HSE06 hybrid DFT gives F1 H1 Mg1 O1 (Pmn2₁) a magnetic moment of 0.00 μB per atom.